DFT results

Formula	Symmetry	Method	Remark	Result
La3Ga6SiGe5	R3	PET-OMat-S (machine-learned potential)	-	bulk modulus K 60 GPa
SrCuTaS4	P21/m	BLYP+U	doubtful	average electron effective mass 1.64 m_0